formula	symmetry	system	theory	volume [A^3/atom]
Cs3AgTe	P63/m	-1.5% uniaxial strain along [0001]	DFT-PBEsol	46